First-principles data

[r²SCAN] NbMo2Si6 (C222): computed energy band gap = 0.00 eV